Computed values

Compound & Space group & Theory & Average Sn BEC [e] \\
\hline
Na$_2$MnSnS$_4$ & C2, No. 5 & derived from Berry phases for the Born charges (r2SCAN+rVV10) & 3.22 \\